Simulation summary

* CaNi2Sn (space group Pmma): DFT (r2SCAN) density of states at the Fermi level 0.78 per eV per atom
* Rh2Pt3Cu3 (space group Immm): DFT (r2SCAN) density of states at the Fermi level 0.62 per eV per atom
* CaCu2Si (space group R3m): DFT (r2SCAN) density of states at the Fermi level 0.42 per eV per atom
* HfZr2Ni4P4 (space group Pm): DFT (r2SCAN) density of states at the Fermi level 0.22 per eV per atom
* TiRuAl (space group Cmcm): DFT (r2SCAN) density of states at the Fermi level 0.58 per eV per atom
* Sc2MoRh5B2 (space group P4/mbm): DFT (r2SCAN) density of states at the Fermi level 0.62 per eV per atom
* YNi2Sn (space group Fm-3m): DFT (r2SCAN) density of states at the Fermi level 0.70 per eV per atom
* Fe2TaSn (space group Fm-3m): DFT (r2SCAN) density of states at the Fermi level 0.31 per eV per atom
* Y2RuRh (space group Fm-3m): DFT (r2SCAN) density of states at the Fermi level 0.48 per eV per atom
* Ta4VFe3 (space group Pmmm): DFT (r2SCAN) density of states at the Fermi level 0.84 per eV per atom
* NbVPd6 (space group P4/mmm): DFT (r2SCAN) density of states at the Fermi level 0.36 per eV per atom
* LaYNiPt (space group Amm2): DFT (r2SCAN) density of states at the Fermi level 0.73 per eV per atom